Simulation summary

crystal, space group, system, functional, remark, A_iso(²⁹Si) [MHz], ²⁹Si anisotropic HFCC A_aniso (A∥ = A_iso + 2A_aniso) [MHz]
diamond cubic Si, "Fd-3m, no. 227", "Zn–Zn complex (Zn_Si–Zn_Si), charge +1, spin 1/2, about C2h symmetry, nucleus: Si with 4 Si at 2.33 to 2.36 Å, 3.81 Å from the atom with the most spin, mean of 4 alike", DD-PBE0 on HSE06 geometries, probably depends on the cell's size; sensitive to the k-mesh; the isotropic part lacks core polarization, 0.70, -1.83
4H-SiC, -, "Cr substitutional on Si (Cr_Si), 4H polytype, charge -2, spin 2, on the quasi-cubic site of Si, about C3v symmetry, nucleus: Si with 4 C at 1.83 to 1.92 Å, 3.09 Å from the atom with the most spin, mean of 3 alike", DD-PBE0 on HSE06 geometries, the isotropic part lacks core polarization, -9.46, -0.40